DFT results

Cu self-diffusion along the Σ5 (001) twist grain boundary in fcc Cu by RPBE (remark: the same calculation in r2SCAN missed its lab check) -> activation energy for diffusion along [310] (including any defect formation energy) 0.68 eV, activation energy for diffusion along [-130] (including any defect formation energy) 0.70 eV, activation energy difference relative to bulk diffusion, along the easiest direction -1.01 eV